DFT results

Q: What does optB88-vdW+SOC give for CoNi2Ge (P4/mmm)?
A: The electronic density of states near the Fermi level (within about 0.2 eV) is 0.877 states/eV per atom, the maximum spin magnetic moment on a single atom is 0.585 μB and the largest absolute orbital contribution to an atom's magnetic moment is 0.047 μB.